- the aqueous cleavage of the Si-N bond of Si(SiH3)(NH2)2-NHSiH3 (a cluster model of silicon-rich nitride) by acid hydrolysis with H3O⁺, 3 further explicit waters, etchant at 1 mol/L, associative path: LC-ωPBE-D3(BJ)/SMD//B3LYP-D4 (remark: this method missed its lab check) Gibbs energy of the reactant complex relative to the separated reactants (25 °C) -15.0 kJ/mol, Gibbs energy of the first transition state relative to the separated reactants (Si-O forms, 25 °C) 1.3 kJ/mol, Gibbs energy of the first intermediate relative to the separated reactants (adduct, 25 °C) -18.9 kJ/mol, Gibbs energy of the second intermediate relative to the separated reactants (adduct, 25 °C) 3.6 kJ/mol, Gibbs energy of the third intermediate relative to the separated reactants (adduct, 25 °C) -44.8 kJ/mol, Gibbs energy of the product complex relative to the separated reactants (25 °C) -92.0 kJ/mol
- hydrolysis of the Si-Si bond in Si(OH)3-SiH2OH (a cluster model of silicon) in aqueous solution, 3 additional explicit water molecules, pure water, associative mechanism: ωB97M-V/C-PCM//B3LYP-D4 (remark: this method missed its lab check) Gibbs energy of the reactant complex relative to the separated reactants (25 °C) 3.4 kJ/mol, Gibbs energy of the first intermediate relative to the separated reactants (adduct, 25 °C) 92.3 kJ/mol, Gibbs energy of the second intermediate relative to the separated reactants (adduct, 25 °C) 48.0 kJ/mol, Gibbs energy of the third transition state relative to the separated reactants (Si-Si breaks and H transfer, 25 °C) 110.4 kJ/mol, Gibbs energy of the third intermediate relative to the separated reactants (with the bond broken and a new group on the center, 25 °C) 56.4 kJ/mol, Gibbs energy of the fourth transition state relative to the separated reactants (3 H transfers, 25 °C) 79.8 kJ/mol
- splitting of the silicon–hydrogen bond of SiH(GeH3)2–H (a cluster mimicking SiGe) by the OH⁻ anion in water, associative pathway, 3 additional explicit waters, etchant concentration 1 mol/L: PBE0-D3(BJ)/SMD//B3LYP-D4 (remark: this method missed its lab check) Gibbs energy of the reactant complex relative to the separated reactants (25 °C) 31.3 kJ/mol, Gibbs energy of the first transition state relative to the separated reactants (Si-O forms, 25 °C) 57.8 kJ/mol, Gibbs energy of the first intermediate relative to the separated reactants (adduct, 25 °C) 28.8 kJ/mol, Gibbs energy of the second transition state relative to the separated reactants (Si-H breaks, 25 °C) 70.4 kJ/mol, Gibbs energy of the second intermediate relative to the separated reactants (with the bond broken and a new group on the center, 25 °C) 56.2 kJ/mol, Gibbs energy of the product complex relative to the separated reactants (25 °C) -49.6 kJ/mol
- aqueous-phase Si–C bond cleavage by H2O in SiF3-CH2SiH3 (SiC or SiCO cluster model), 3 additional explicit water molecules, pure water, associative mechanism: ωB97M-V/SMD//B3LYP-D4 (remark: this method missed its lab check) Gibbs energy of the reactant complex relative to the separated reactants (25 °C) 19.4 kJ/mol, Gibbs energy of the first transition state relative to the separated reactants (Si-O forms, 25 °C) 32.9 kJ/mol, Gibbs energy of the first intermediate relative to the separated reactants (adduct, 25 °C) 23.0 kJ/mol, Gibbs energy of the second transition state relative to the separated reactants (H transfer, 25 °C) 28.2 kJ/mol, Gibbs energy of the second intermediate relative to the separated reactants (adduct, 25 °C) 23.6 kJ/mol, Gibbs energy of the third transition state relative to the separated reactants (Si-C breaks and H transfer, 25 °C) 150.2 kJ/mol
- Ga-As bond breaking by HF(aq) in GaAs modeled as a Ga(OH)2(H2O)-AsH2 cluster, 3 extra explicit H2O, [etchant] = 1 M, incoming ligand coordinates to the metal first: LC-ωPBE-D3(BJ)/SMD//B3LYP-D4 (remark: this method missed its lab check; includes the metal's uptake of water; the metal may hold too few waters) Gibbs energy of the reactant complex relative to the separated reactants (25 °C) -9.5 kJ/mol, Gibbs energy of the first transition state relative to the separated reactants (Ga-F forms, 25 °C) 36.4 kJ/mol, Gibbs energy of the first intermediate relative to the separated reactants (with the bond whole and a new group other than water on the metal, 25 °C) -27.6 kJ/mol, Gibbs energy of the second transition state relative to the separated reactants (H transfer, 25 °C) 38.9 kJ/mol, Gibbs energy of the second intermediate relative to the separated reactants (with the bond whole and a new group other than water on the metal, 25 °C) -4.6 kJ/mol, Gibbs energy of the third transition state relative to the separated reactants (Ga-As breaks, 25 °C) 0.2 kJ/mol
- Si-N hydrolysis in Si(NH2)3-NH2 (SiN cluster model, aqueous, ethylenediamine-assisted), associative pathway, 3 additional explicit waters, etchant concentration 1 mol/L: PBE0-D3(BJ)/SMD//B3LYP-D4 (remark: this method missed its lab check) Gibbs energy of the reactant complex relative to the separated reactants (25 °C) 5.1 kJ/mol, Gibbs energy of the first transition state relative to the separated reactants (Si-O forms and H transfer, 25 °C) 51.0 kJ/mol, Gibbs energy of the first intermediate relative to the separated reactants (adduct, 25 °C) 50.7 kJ/mol, Gibbs energy of the second transition state relative to the separated reactants (H transfer, 25 °C) 47.3 kJ/mol, Gibbs energy of the second intermediate relative to the separated reactants (adduct, 25 °C) 7.0 kJ/mol, Gibbs energy of the third transition state relative to the separated reactants (Si-N breaks, 25 °C) 13.0 kJ/mol
- rupture of the Si–O bond of the HSQ model compound SiH2(OH)–OSiH3 by the OH⁻ anion in aqueous media, associative pathway, 3 additional explicit waters, etchant concentration 1 mol/L: ωB97M-V/C-PCM//B3LYP-D4 (remark: this method missed its lab check) Gibbs energy of the reactant complex relative to the separated reactants (25 °C) -13.4 kJ/mol, Gibbs energy of the first transition state relative to the separated reactants (Si-O forms and 2 H transfers, 25 °C) 26.2 kJ/mol, Gibbs energy of the intermediate relative to the separated reactants (adduct, 25 °C) -0.3 kJ/mol, Gibbs energy of the second transition state relative to the separated reactants (Si-O breaks, 25 °C) 14.0 kJ/mol, Gibbs energy of the product complex relative to the separated reactants (25 °C) -17.9 kJ/mol
- Si-N hydrolysis reaction, assisted by H2PO4⁻, in aqueous etching of silicon nitride (modeled as a Si(OH)3-NHSiH3 cluster), associative pathway, 3 additional explicit waters, etchant concentration 1 mol/L: ωB97M-V/SMD//B3LYP-D4 (remark: this method missed its lab check) Gibbs energy of the reactant complex relative to the separated reactants (25 °C) 7.8 kJ/mol, Gibbs energy of the first transition state relative to the separated reactants (Si-O forms, 25 °C) 55.3 kJ/mol, Gibbs energy of the first intermediate relative to the separated reactants (adduct, 25 °C) 40.6 kJ/mol, Gibbs energy of the second intermediate relative to the separated reactants (adduct, 25 °C) 19.2 kJ/mol, Gibbs energy of the third transition state relative to the separated reactants (Si-N breaks, 25 °C) 32.6 kJ/mol, Gibbs energy of the product complex relative to the separated reactants (25 °C) -22.3 kJ/mol
- cleavage of the Si-N bond in Si(NHSiH3)2F-NHSiH3 (Si3N4 cluster model) by aqueous F⁻ in the presence of NH4⁺, 3 extra explicit H2O, [preassociated etchant] = 1 M, associative mechanism: PBE0-D3(BJ)/SMD//B3LYP-D4 (remark: this method missed its lab check) Gibbs energy of the reactant complex relative to the separated reactants (25 °C) 21.3 kJ/mol, Gibbs energy of the first transition state relative to the separated reactants (Si-F forms, 25 °C) 48.0 kJ/mol, Gibbs energy of the first intermediate relative to the separated reactants (adduct, 25 °C) 12.7 kJ/mol, Gibbs energy of the second transition state relative to the separated reactants (H transfer, 25 °C) 26.6 kJ/mol, Gibbs energy of the second intermediate relative to the separated reactants (adduct, 25 °C) 25.4 kJ/mol, Gibbs energy of the third transition state relative to the separated reactants (Si-N breaks, 25 °C) 44.3 kJ/mol
- aqueous Si-C bond breaking by two HF etchant molecules in the SiF3-CH3 cluster model of low-k carbon-doped oxide, 3 extra explicit H2O, [preassociated etchant] = 1 M, associative mechanism: ωB97M-V/C-PCM//B3LYP-D4 (remark: this method missed its lab check) Gibbs energy of the reactant complex relative to the separated reactants (25 °C) 37.8 kJ/mol, Gibbs energy of the first transition state relative to the separated reactants (Si-F forms and H transfer, 25 °C) 56.1 kJ/mol, Gibbs energy of the intermediate relative to the separated reactants (adduct, 25 °C) 51.3 kJ/mol, Gibbs energy of the second transition state relative to the separated reactants (Si-F forms, Si-C breaks and H transfer, 25 °C) 154.6 kJ/mol, Gibbs energy of the product complex relative to the separated reactants (25 °C) -76.6 kJ/mol
- aqueous-phase Si–N bond cleavage by H2O, aided by F⁻, in the SiN_x model cluster SiF3-N(SiH3)2, associative pathway, 3 additional explicit waters, etchant concentration 1 mol/L: PBE0-D3(BJ)/SMD//B3LYP-D4 (remark: this method missed its lab check) Gibbs energy of the reactant complex relative to the separated reactants (25 °C) 42.0 kJ/mol, Gibbs energy of the first intermediate relative to the separated reactants (adduct, 25 °C) -26.2 kJ/mol, Gibbs energy of the second transition state relative to the separated reactants (Si-O forms, 25 °C) -3.7 kJ/mol, Gibbs energy of the second intermediate relative to the separated reactants (adduct, 25 °C) -9.9 kJ/mol, Gibbs energy of the third intermediate relative to the separated reactants (adduct, 25 °C) 26.7 kJ/mol, Gibbs energy of the fourth transition state relative to the separated reactants (Si-F breaks and H transfer, 25 °C) 37.4 kJ/mol
- Si–Cl bond cleavage by OH⁻ in aqueous solution in the Si(OSiH3)3-Cl cluster model of SiO2 with residual Cl, 3 additional explicit water molecules, 1 M etchant, direct pathway without adduct formation: r2SCAN-D4/SMD//B3LYP-D4 (remark: this method missed its lab check) Gibbs energy of the reactant complex relative to the separated reactants (25 °C) 36.4 kJ/mol, Gibbs energy of the transition state relative to the separated reactants (Si-O forms and Si-Cl breaks, 25 °C) 45.1 kJ/mol, Gibbs energy of the product complex relative to the separated reactants (25 °C) -101.8 kJ/mol
- the aqueous cleavage of the Ti-O bond of Ti(OH)3-OTi(OH)3 (a cluster model of TiO2) by HF2⁻, 3 further explicit waters, etchant at 1 mol/L, a path on which the metal first binds the new group: r2SCAN-D4/SMD//B3LYP-D4 (remark: this method missed its lab check; includes the metal's uptake of water; the metal may hold too few waters; forms with a further bridge, which can be much lower, were left out) Gibbs energy of the reactant complex relative to the separated reactants (25 °C) -14.7 kJ/mol, Gibbs energy of the first transition state relative to the separated reactants (Ti-F forms and H transfer, 25 °C) 2.3 kJ/mol, Gibbs energy of the first intermediate relative to the separated reactants (with the bond whole and a new group other than water on the metal, 25 °C) -42.2 kJ/mol, Gibbs energy of the second transition state relative to the separated reactants (Ti-F forms, 25 °C) -14.9 kJ/mol, Gibbs energy of the second intermediate relative to the separated reactants (with the bond whole and a new group other than water on the metal, 25 °C) -56.3 kJ/mol, Gibbs energy of the third transition state relative to the separated reactants (H transfer, 25 °C) -16.9 kJ/mol
- the aqueous cleavage of the Y-O bond of YCl2(H2O)-OY(OH)2(H2O) (a cluster model of Y2O3) by F⁻, 3 further explicit waters, etchant at 1 mol/L, a path on which the metal first binds the new group: r2SCAN-D4/SMD//B3LYP-D4 (remark: this method missed its lab check; includes the metal's uptake of water; the metal may hold too few waters; forms with a further bridge, which can be much lower, were left out) Gibbs energy of the reactant complex relative to the separated reactants (25 °C) -90.8 kJ/mol, Gibbs energy of the first transition state relative to the separated reactants (Y-F forms, 25 °C) -62.4 kJ/mol, Gibbs energy of the intermediate relative to the separated reactants (with the bond whole and a new group other than water on the metal, 25 °C) -103.6 kJ/mol, Gibbs energy of the second transition state relative to the separated reactants (Y-O breaks, 25 °C) -57.3 kJ/mol, Gibbs energy of the product complex relative to the separated reactants (25 °C) -63.2 kJ/mol
- aqueous oxidation of the Ge-Ge bond of GeH(SiH3)2-GeH3 (a cluster model of SiGe) by peracetic acid, one-step oxidation pathway at c_etchant = 1 M, model with 3 additional explicit H₂O: ωB97M-V/C-PCM//B3LYP-D4 (remark: this method missed its lab check) Gibbs energy of the reactant complex relative to the separated reactants (25 °C) 37.0 kJ/mol, Gibbs energy of the product complex relative to the separated reactants (25 °C) -306.3 kJ/mol
- Ge-Si bond breaking by F⁻(aq) in SiGe modeled as a GeH2(OH)-SiH3 cluster, associative pathway, 3 additional explicit waters, etchant concentration 1 mol/L: ωB97M-V/SMD//B3LYP-D4 (remark: this method missed its lab check) Gibbs energy of the reactant complex relative to the separated reactants (25 °C) 28.9 kJ/mol, Gibbs energy of the first intermediate relative to the separated reactants (adduct, 25 °C) 43.8 kJ/mol, Gibbs energy of the second intermediate relative to the separated reactants (with the bond broken and a new group on the center, 25 °C) 128.0 kJ/mol, Gibbs energy of the third intermediate relative to the separated reactants (with the bond broken and a new group on the center, 25 °C) 130.3 kJ/mol, Gibbs energy of the fourth transition state relative to the separated reactants (H transfer, 25 °C) 136.4 kJ/mol, Gibbs energy of the product complex relative to the separated reactants (25 °C) 17.5 kJ/mol
- Ge-O bond breaking by NH3(aq) in GeO2 modeled as a Ge(OH)3-OGe(OH)3 cluster, associative pathway, 3 additional explicit waters, etchant concentration 1 mol/L: PBE0-D3(BJ)/SMD//B3LYP-D4 (remark: this method missed its lab check) Gibbs energy of the reactant complex relative to the separated reactants (25 °C) 2.9 kJ/mol, Gibbs energy of the first transition state relative to the separated reactants (Ge-N forms, 25 °C) 27.5 kJ/mol, Gibbs energy of the first intermediate relative to the separated reactants (adduct, 25 °C) 1.9 kJ/mol, Gibbs energy of the second transition state relative to the separated reactants (Ge-O forms, 25 °C) 34.1 kJ/mol, Gibbs energy of the second intermediate relative to the separated reactants (adduct, 25 °C) 27.9 kJ/mol, Gibbs energy of the third transition state relative to the separated reactants (2 H transfers, 25 °C) 56.6 kJ/mol
- oxidation of the Si-Si linkage in SiH2(OH)-SiH2SiH3 (a molecular model of silicon) in aqueous media with H2O2 as the oxidant, reactants plus 3 explicit H2O, etchant conc. 1 M, multistep oxidative route: DLPNO-CCSD(T)/CBS//B3LYP-D4 plus ωB97M-V/SMD solvation (remark: this method missed its lab check) Gibbs energy of the reactant complex relative to the separated reactants (25 °C) 26.2 kJ/mol, Gibbs energy of the first transition state relative to the separated reactants (Si-O forms and H transfer, 25 °C) 86.5 kJ/mol, Gibbs energy of the intermediate relative to the separated reactants (adduct, 25 °C) 85.4 kJ/mol, Gibbs energy of the second transition state relative to the separated reactants (Si-O forms, Si-Si breaks, O-O breaks and H transfer, 25 °C) 107.4 kJ/mol, Gibbs energy of the product complex relative to the separated reactants (25 °C) -507.8 kJ/mol
- cleavage of the Si–O bond in Si(OH)3-OH by aqueous HF, 1 further explicit water, etchant at 1 mol/L, associative path: DLPNO-CCSD(T)/CBS//B3LYP-D4 plus ωB97M-V/SMD solvation (remark: this method missed its lab check) Gibbs energy of the reactant complex relative to the separated reactants (25 °C) 24.8 kJ/mol, Gibbs energy of the first transition state relative to the separated reactants (Si-F forms and 2 H transfers, 25 °C) 86.3 kJ/mol, Gibbs energy of the intermediate relative to the separated reactants (adduct, 25 °C) 21.3 kJ/mol, Gibbs energy of the second transition state relative to the separated reactants (Si-O breaks, 25 °C) 20.7 kJ/mol, Gibbs energy of the product complex relative to the separated reactants (25 °C) -10.7 kJ/mol
- aqueous oxidation of the Si-H bond of Si-H on the dimer of a nine-atom cage cut from Si(100) and capped with H (a cluster model of silicon) by HO2⁻, reactants plus 3 explicit H2O, etchant conc. 1 M, multistep oxidative route: ωB97M-V/C-PCM//B3LYP-D4 (remark: this method missed its lab check) Gibbs energy of the reactant complex relative to the separated reactants (25 °C) 26.0 kJ/mol, Gibbs energy of the first transition state relative to the separated reactants (Si-O forms, 25 °C) 26.5 kJ/mol, Gibbs energy of the intermediate relative to the separated reactants (adduct, 25 °C) 7.1 kJ/mol, Gibbs energy of the product complex relative to the separated reactants (25 °C) -412.6 kJ/mol
- the aqueous cleavage of the Si-O bond of Si(OSiH3)F2-OSiH3 (a cluster model of SiO2) by HF2⁻, 3 further explicit waters, etchant at 1 mol/L, associative path: ωB97M-V/C-PCM//B3LYP-D4 (remark: this method missed its lab check) Gibbs energy of the reactant complex relative to the separated reactants (25 °C) 31.2 kJ/mol, Gibbs energy of the first intermediate relative to the separated reactants (adduct, 25 °C) 6.6 kJ/mol, Gibbs energy of the second transition state relative to the separated reactants (Si-F forms and 3 H transfers, 25 °C) 35.3 kJ/mol, Gibbs energy of the second intermediate relative to the separated reactants (adduct, 25 °C) -1.2 kJ/mol, Gibbs energy of the third intermediate relative to the separated reactants (adduct, 25 °C) -0.9 kJ/mol, Gibbs energy of the third transition state relative to the separated reactants (Si-O breaks, 25 °C) 10.1 kJ/mol
- OH⁻ attack on a Ga(OH)2(H2O)-PH2 cluster representing GaP with Ga–P bond rupture in aqueous medium, no further explicit waters, etchant at 1 mol/L, hydrolysis: ωB97M-V/C-PCM//B3LYP-D4 (remark: this method missed its lab check; includes the metal's uptake of water; the metal may hold too few waters; with so few waters the separated reactants lie too high, so the etchant seems too reactive) Gibbs energy of the reactant complex relative to the separated reactants (25 °C) -132.6 kJ/mol, Gibbs energy of the transition state relative to the separated reactants (Ga-O forms, Ga-P breaks and H transfer, 25 °C) -34.3 kJ/mol, Gibbs energy of the product complex relative to the separated reactants (25 °C) -137.8 kJ/mol
- ethylenediamine-promoted Si–O bond hydrolysis of the SiO2 cluster model Si(OH)F2-OSiH3 in water, associative pathway, 3 additional explicit waters, etchant concentration 1 mol/L: PBE0-D3(BJ)/SMD//B3LYP-D4 (remark: this method missed its lab check) Gibbs energy of the reactant complex relative to the separated reactants (25 °C) -22.8 kJ/mol, Gibbs energy of the first transition state relative to the separated reactants (Si-O forms and H transfer, 25 °C) 9.8 kJ/mol, Gibbs energy of the intermediate relative to the separated reactants (adduct, 25 °C) -10.9 kJ/mol, Gibbs energy of the second transition state relative to the separated reactants (Si-O breaks, 25 °C) 10.2 kJ/mol, Gibbs energy of the product complex relative to the separated reactants (25 °C) -30.5 kJ/mol
- the aqueous cleavage of the Sn-O bond of Sn(OH)3-OSn(OH)3 (a cluster model of SnO2) by Cl⁻, 3 further explicit waters, etchant at 1 mol/L, a path on which the metal first binds the new group: ωB97M-V/SMD//B3LYP-D4 (remark: this method missed its lab check; includes the metal's uptake of water; the metal may hold too few waters; forms with a further bridge, which can be much lower, were left out) Gibbs energy of the reactant complex relative to the separated reactants (25 °C) -82.3 kJ/mol, Gibbs energy of the first transition state relative to the separated reactants (Sn-Cl forms, 25 °C) -60.1 kJ/mol, Gibbs energy of the intermediate relative to the separated reactants (with the bond whole and a new group other than water on the metal, 25 °C) -112.1 kJ/mol, Gibbs energy of the second transition state relative to the separated reactants (Sn-O breaks, 25 °C) -65.8 kJ/mol, Gibbs energy of the product complex relative to the separated reactants (25 °C) -71.6 kJ/mol
- the aqueous cleavage of the Ga-P bond of Ga(OH)2(H2O)-PH2 (a cluster model of GaP) by acetic acid, 3 further explicit waters, etchant at 1 mol/L, a path on which the metal first binds the new group: LC-ωPBE-D3(BJ)/SMD//B3LYP-D4 (remark: this method missed its lab check; includes the metal's uptake of water; the metal may hold too few waters) Gibbs energy of the reactant complex relative to the separated reactants (25 °C) -11.6 kJ/mol, Gibbs energy of the first transition state relative to the separated reactants (Ga-O forms, 25 °C) 28.0 kJ/mol, Gibbs energy of the first intermediate relative to the separated reactants (with the bond whole and a new group other than water on the metal, 25 °C) -21.2 kJ/mol, Gibbs energy of the second transition state relative to the separated reactants (H transfer, 25 °C) 36.9 kJ/mol, Gibbs energy of the second intermediate relative to the separated reactants (with the bond whole and a new group other than water on the metal, 25 °C) -10.0 kJ/mol, Gibbs energy of the product complex relative to the separated reactants (25 °C) -22.2 kJ/mol
- HF2⁻ attack on a Ge(SiH3)2(OH)-SiH3 cluster representing SiGe with Ge–Si bond rupture in aqueous medium, 3 additional explicit water molecules, 1 M etchant, direct pathway without adduct formation: r2SCAN-D4/SMD//B3LYP-D4 (remark: this method missed its lab check) Gibbs energy of the reactant complex relative to the separated reactants (25 °C) 15.0 kJ/mol, Gibbs energy of the product complex relative to the separated reactants (25 °C) 0.1 kJ/mol
- oxidative reaction of Br2 with the Si–H bond of the silicon model cluster SiH(SiH3)2–H in aqueous medium, one-step oxidation pathway at c_etchant = 1 M, model with 3 additional explicit H₂O: ωB97M-V/C-PCM//B3LYP-D4 (remark: this method missed its lab check) Gibbs energy of the reactant complex relative to the separated reactants (25 °C) 33.4 kJ/mol, Gibbs energy of the product complex relative to the separated reactants (25 °C) -209.0 kJ/mol
- the aqueous cleavage of the B-O bond of [B(OH)F2-OSiH3]⁻ (a cluster model of borosilicate glass) by HF2⁻, 3 further explicit waters, etchant at 1 mol/L, dissociative path: PBE0-D3(BJ)/SMD//B3LYP-D4 (remark: this method missed its lab check; continuum solvation is poor at so high a charge) Gibbs energy of the reactant complex relative to the separated reactants (25 °C) 23.9 kJ/mol, Gibbs energy of the intermediate relative to the separated reactants (with the bond broken and nothing in its place, 25 °C) 80.3 kJ/mol, Gibbs energy of the product complex relative to the separated reactants (25 °C) 13.6 kJ/mol
- ring-opening reaction between aqueous HF2⁻ and the strained-SiO2 model compound SiF2O(SiH2O)2 via Si–O scission at SiF2-O, associative pathway, 3 additional explicit waters, etchant concentration 1 mol/L: ωB97M-V/C-PCM//B3LYP-D4 (remark: this method missed its lab check) Gibbs energy of the reactant complex relative to the separated reactants (25 °C) 23.4 kJ/mol, Gibbs energy of the first transition state relative to the separated reactants (Si-F forms, 25 °C) 29.1 kJ/mol, Gibbs energy of the first intermediate relative to the separated reactants (adduct, 25 °C) 11.2 kJ/mol, Gibbs energy of the second transition state relative to the separated reactants (Si-O forms and H transfer, 25 °C) 21.2 kJ/mol, Gibbs energy of the second intermediate relative to the separated reactants (adduct, 25 °C) 5.3 kJ/mol, Gibbs energy of the third transition state relative to the separated reactants (2 H transfers, 25 °C) 18.8 kJ/mol
- Si-O bond breaking by H2O in the water-solvated Si(OH)F2-OSiH3 cluster model of SiO2, 3 additional explicit water molecules, pure water, associative mechanism: DLPNO-CCSD(T)/CBS//B3LYP-D4 plus ωB97M-V/SMD solvation (remark: this method missed its lab check) Gibbs energy of the reactant complex relative to the separated reactants (25 °C) 16.7 kJ/mol, Gibbs energy of the first transition state relative to the separated reactants (Si-O forms, 25 °C) 31.0 kJ/mol, Gibbs energy of the first intermediate relative to the separated reactants (adduct, 25 °C) 23.9 kJ/mol, Gibbs energy of the second intermediate relative to the separated reactants (adduct, 25 °C) 42.7 kJ/mol, Gibbs energy of the third transition state relative to the separated reactants (H transfer, 25 °C) 50.2 kJ/mol, Gibbs energy of the third intermediate relative to the separated reactants (adduct, 25 °C) 48.2 kJ/mol
- Si–Cl bond cleavage in Si(OH)3-Cl by F⁻ in aqueous solution, associative pathway, 3 additional explicit waters, etchant concentration 1 mol/L: DLPNO-CCSD(T)/CBS//B3LYP-D4 plus ωB97M-V/SMD solvation (remark: this method missed its lab check) Gibbs energy of the reactant complex relative to the separated reactants (25 °C) 8.9 kJ/mol, Gibbs energy of the first transition state relative to the separated reactants (Si-F forms, 25 °C) 29.4 kJ/mol, Gibbs energy of the intermediate relative to the separated reactants (adduct, 25 °C) -11.4 kJ/mol, Gibbs energy of the second transition state relative to the separated reactants (Si-Cl breaks, 25 °C) -8.7 kJ/mol, Gibbs energy of the product complex relative to the separated reactants (25 °C) -75.9 kJ/mol
- the aqueous cleavage of the Si-O bond of Si(OH)F2-OSiH3 (a cluster model of SiO2) by H2PO4⁻, 3 further explicit waters, etchant at 1 mol/L, associative path: ωB97M-V/SMD//B3LYP-D4 (remark: this method missed its lab check) Gibbs energy of the reactant complex relative to the separated reactants (25 °C) 1.3 kJ/mol, Gibbs energy of the first transition state relative to the separated reactants (Si-O forms, 25 °C) 6.1 kJ/mol, Gibbs energy of the intermediate relative to the separated reactants (adduct, 25 °C) -1.7 kJ/mol, Gibbs energy of the second transition state relative to the separated reactants (Si-O breaks and H transfer, 25 °C) 36.1 kJ/mol, Gibbs energy of the product complex relative to the separated reactants (25 °C) 13.2 kJ/mol